Simulation summary

G0W0@ωB97X-D3(BJ)//ωB97X-D3(BJ) run on gaseous MoOFCl, name: chlorofluorooxomolybdenum (remark: not checked against measurements) finished: ionisation energy of occupied level 13, counted from the highest, degenerate levels grouped = 15.7 eV, ionisation energy of occupied level 14, counted from the highest, degenerate levels grouped = 16.4 eV, ionisation energy of occupied level 15, counted from the highest, degenerate levels grouped = 24.9 eV, ionisation energy of occupied level 16, counted from the highest, degenerate levels grouped = 29.1 eV, ionisation energy of occupied level 17, counted from the highest, degenerate levels grouped = 36.0 eV
G0W0@ωB97X-D3(BJ)//ωB97X-D3(BJ) run on gaseous SF2Cl, name: chlorodifluorosulfur (remark: not checked against measurements) finished: ionisation energy of occupied level 13, counted from the highest, degenerate levels grouped = 19.3 eV, ionisation energy of occupied level 14, counted from the highest, degenerate levels grouped = 23.8 eV, ionisation energy of occupied level 15, counted from the highest, degenerate levels grouped = 26.4 eV, ionisation energy of occupied level 16, counted from the highest, degenerate levels grouped = 37.5 eV, ionisation energy of occupied level 17, counted from the highest, degenerate levels grouped = 39.8 eV
G0W0@ωB97X-D3(BJ)//ωB97X-D3(BJ) run on gaseous TaCl3(NEtMe), name: trichloro(ethylmethylamido)tantalum (remark: not checked against measurements) finished: ionisation energy of occupied level 13, counted from the highest, degenerate levels grouped = 14.2 eV, ionisation energy of occupied level 14, counted from the highest, degenerate levels grouped = 15.4 eV, ionisation energy of occupied level 15, counted from the highest, degenerate levels grouped = 16.1 eV, ionisation energy of occupied level 16, counted from the highest, degenerate levels grouped = 16.6 eV, ionisation energy of occupied level 17, counted from the highest, degenerate levels grouped = 16.7 eV, ionisation energy of occupied level 18, counted from the highest, degenerate levels grouped = 20.2 eV
G0W0@ωB97X-D3(BJ)//ωB97X-D3(BJ) run on gaseous VS2, name: vanadium disulfide (remark: not checked against measurements) finished: ionisation energy of occupied level 13, counted from the highest, degenerate levels grouped = 11.0 eV, ionisation energy of occupied level 14, counted from the highest, degenerate levels grouped = 19.9 eV, ionisation energy of occupied level 15, counted from the highest, degenerate levels grouped = 20.3 eV
G0W0@ωB97X-D3(BJ)//ωB97X-D3(BJ) run on gaseous AsH(OMe), name: hydrido(methoxo)arsenic (remark: not checked against measurements) finished: ionisation energy of occupied level 13, counted from the highest, degenerate levels grouped = 31.1 eV
G0W0@ωB97X-D3(BJ)//ωB97X-D3(BJ) run on gaseous MoCpF, name: (cyclopentadienyl)fluoromolybdenum (remark: not checked against measurements) finished: ionisation energy of occupied level 13, counted from the highest, degenerate levels grouped = 14.5 eV, ionisation energy of occupied level 14, counted from the highest, degenerate levels grouped = 14.8 eV, ionisation energy of occupied level 15, counted from the highest, degenerate levels grouped = 18.1 eV, ionisation energy of occupied level 16, counted from the highest, degenerate levels grouped = 18.5 eV, ionisation energy of occupied level 17, counted from the highest, degenerate levels grouped = 23.1 eV, ionisation energy of occupied level 18, counted from the highest, degenerate levels grouped = 27.4 eV
G0W0@ωB97X-D3(BJ)//ωB97X-D3(BJ) run on gaseous Ir(allyl)(CO)2, name: (allyl)dicarbonyliridium (remark: not checked against measurements) finished: ionisation energy of occupied level 13, counted from the highest, degenerate levels grouped = 19.1 eV, ionisation energy of occupied level 14, counted from the highest, degenerate levels grouped = 22.2 eV, ionisation energy of occupied level 15, counted from the highest, degenerate levels grouped = 25.9 eV, ionisation energy of occupied level 16, counted from the highest, degenerate levels grouped = 34.4 eV
G0W0@ωB97X-D3(BJ)//ωB97X-D3(BJ) run on gaseous Ru(CO)3(NCMe), name: (acetonitrile)tricarbonylruthenium (remark: not checked against measurements) finished: ionisation energy of occupied level 13, counted from the highest, degenerate levels grouped = 18.0 eV, ionisation energy of occupied level 14, counted from the highest, degenerate levels grouped = 18.2 eV, ionisation energy of occupied level 15, counted from the highest, degenerate levels grouped = 18.5 eV, ionisation energy of occupied level 16, counted from the highest, degenerate levels grouped = 26.0 eV, ionisation energy of occupied level 17, counted from the highest, degenerate levels grouped = 30.0 eV, ionisation energy of occupied level 18, counted from the highest, degenerate levels grouped = 33.7 eV
G0W0@ωB97X-D3(BJ)//ωB97X-D3(BJ) run on gaseous WCl5(AsH3), name: (arsine)pentachlorotungsten (remark: not checked against measurements) finished: ionisation energy of occupied level 13, counted from the highest, degenerate levels grouped = 14.9 eV, ionisation energy of occupied level 14, counted from the highest, degenerate levels grouped = 15.0 eV, ionisation energy of occupied level 15, counted from the highest, degenerate levels grouped = 15.0 eV, ionisation energy of occupied level 16, counted from the highest, degenerate levels grouped = 22.4 eV, ionisation energy of occupied level 17, counted from the highest, degenerate levels grouped = 24.4 eV, ionisation energy of occupied level 18, counted from the highest, degenerate levels grouped = 24.8 eV
G0W0@ωB97X-D3(BJ)//ωB97X-D3(BJ) run on gaseous Mo(Me-amd), name: (N,N'-dimethylacetamidinato)molybdenum (remark: not checked against measurements) finished: ionisation energy of occupied level 13, counted from the highest, degenerate levels grouped = 11.8 eV, ionisation energy of occupied level 14, counted from the highest, degenerate levels grouped = 13.5 eV, ionisation energy of occupied level 15, counted from the highest, degenerate levels grouped = 14.0 eV, ionisation energy of occupied level 16, counted from the highest, degenerate levels grouped = 14.3 eV, ionisation energy of occupied level 17, counted from the highest, degenerate levels grouped = 14.7 eV, ionisation energy of occupied level 18, counted from the highest, degenerate levels grouped = 15.6 eV
G0W0@ωB97X-D3(BJ)//ωB97X-D3(BJ) run on gaseous SiF2Br, name: bromodifluorosilyl radical (remark: not checked against measurements) finished: ionisation energy of occupied level 13, counted from the highest, degenerate levels grouped = 37.8 eV, ionisation energy of occupied level 14, counted from the highest, degenerate levels grouped = 38.3 eV
G0W0@ωB97X-D3(BJ)//ωB97X-D3(BJ) run on gaseous SiH2(OMe), name: dihydrido(methoxo)silicon (remark: not checked against measurements) finished: ionisation energy of occupied level 13, counted from the highest, degenerate levels grouped = 31.5 eV